Computed values

Q: What does EAM (force field) give for the Ni-Pt-Al compound NiPt$_7$Al$_4$ (No. 6) (remark: doubtful: it relaxed to a cell whose proportions differ from the given one's by over 8%)?
A: The transverse acoustic velocity v$_T$ in polycrystalline form is 2.037 km s⁻¹ and the θ$_D$ from the mean sound velocity is 279.2 K.

Task: estimate the SevenNet-l3i5 (machine-learned potential) result for the Co-Pt-Ni-Rh compound Co$_4$Pt$_4$NiRh$_5$ (No. 6).
Answer: transverse acoustic velocity v$_T$ in polycrystalline form 2.341 km s⁻¹ and θ$_D$ from the mean sound velocity 329.2 K

Q: What does PBEsol give for Ga$_5$P$_4$Sb (No. 8)?
A: The transverse acoustic velocity v$_T$ in polycrystalline form is 3.213 km s⁻¹ and the θ$_D$ from the mean sound velocity is 381.2 K.

Q: What does PET-OMAD-S (machine-learned potential) give for Ba$_5$Se$_3$STe (No. 8)?
A: The transverse acoustic velocity v$_T$ in polycrystalline form is 2.018 km s⁻¹ and the θ$_D$ from the mean sound velocity is 202.6 K.